Computed values

Task: estimate the rev-vdW-DF2 result for solid Ga2(C5H12N3)2(NMe2)4 (C5H12N3 has SMILES CN(C)C(=[N-])N(C)C) (molecular crystal, space group P-1, 2 formula units per primitive cell, hypothetical packing copied from the Al analogue, an ordered model of a disordered crystal).
Answer: d$_{avg}$(Ga–N) 1.936 Å, closest approach of hydrogen atoms in different molecules 2.14 Å, shortest intermolecular d(N···H) 2.65 Å and shortest intermolecular d(C···H) 2.84 Å